Task: estimate the DFT-r2SCAN result for SrMnRhGe2 (I-4m2).
Answer: largest sphere-integrated spin magnetic moment 3.50 Bohr magnetons

Task: estimate the DFT-r2SCAN result for YMgCrS4 (Imma).
Answer: largest sphere-integrated spin magnetic moment 2.81 Bohr magnetons and altermagnetic stabilisation energy, min E_other − min E_AM -24 meV per magnetic atom

Q: What does DFT-r2SCAN give for FeNiZr (#74)?
A: The largest sphere-integrated spin magnetic moment is 2.57 Bohr magnetons and the altermagnetic stabilisation energy, min E_other − min E_AM is -310 meV per magnetic atom.

Q: What does DFT-r2SCAN give for Gd4TiO4Se4 (C2/m)?
A: The largest sphere-integrated spin magnetic moment is 6.85 Bohr magnetons.

Task: estimate the r2SCAN+U result for CoMgO12P4 (#15).
Answer: largest sphere-integrated spin magnetic moment 2.63 Bohr magnetons, average spin splitting in the highest 1 eV of occupied states 0.010 eV, mean spin splitting ⟨ΔE_s⟩ of the empty bands (lowest 1 eV) 0.005 eV and altermagnetic stabilisation energy, min E_other − min E_AM 0.0 meV per magnetic atom

Task: estimate the r2SCAN+U+rVV10 result for Co(O2)F4 (P-1).
Answer: largest sphere-integrated spin magnetic moment 2.81 Bohr magnetons

Task: estimate the DFT-r2SCAN result for MgFe4Sn6 (I-42m).
Answer: largest sphere-integrated spin magnetic moment 2.32 Bohr magnetons and altermagnetic stabilisation energy, min E_other − min E_AM -124 meV per magnetic atom

Task: estimate the DFT-r2SCAN result for Gd2Na2O10Ti3 (#139).
Answer: largest sphere-integrated spin magnetic moment 6.91 Bohr magnetons

Task: estimate the r2SCAN+U result for BaCsO4Pu (#107).
Answer: largest sphere-integrated spin magnetic moment 2.73 Bohr magnetons

Task: estimate the r2SCAN+U result for tavorite-type FLiMnO4P.
Answer: largest sphere-integrated spin magnetic moment 3.39 Bohr magnetons

Task: estimate the DFT-r2SCAN result for CaCu2F11 (#140).
Answer: largest sphere-integrated spin magnetic moment 0.32 Bohr magnetons, average spin splitting in the highest 1 eV of occupied states 0.014 eV, mean spin splitting ⟨ΔE_s⟩ of the empty bands (lowest 1 eV) 0.032 eV and altermagnetic stabilisation energy, min E_other − min E_AM 0.0 meV per magnetic atom

Task: estimate the DFT-r2SCAN result for HfMoCr (Imma).
Answer: largest sphere-integrated spin magnetic moment 1.91 Bohr magnetons and altermagnetic stabilisation energy, min E_other − min E_AM -31 meV per magnetic atom